We ran r2SCAN ΔSCF on r2SCAN+rVV10 geometries on an O atom (in CO2; bonded to C, and to Si of the surface) of reacted CO2 (turned into C2H3O2 (with CH3 from the slab, on Si)) on amorphous SiO2 with 4.1 Si-CH3 per nm² (coverage 0.69 per nm²) (remark: not checked against measurements; one small patch, and a learned potential made the glass; other products may be lower) and found that its O 1s binding energy shift relative to O bonded to C in gas-phase CO2 is -3.52 eV, its O 1s binding-energy shift excluding final-state relaxation, relative to O bound to C in gaseous CO2 is -1.53 eV and its final-state effect on the O 1s core-electron binding energy shift from O bonded to C in gaseous CO2 is -1.99 eV.